First-principles data

Crystal & System & Theory & net Bader charge of the reacting N atom at the TS [e] \\
\hline
bare Mo(110) & reaction Mo(NtBu)2(NMe2)2 → Mo(NtBu)2(NMe2)* + NMe2* (Mo(NtBu)2(NMe2)2 = bis(tert-butylimido)bis(dimethylamido)molybdenum), 1.54 nm² cell & r2SCAN+rVV10 & -1.18 \\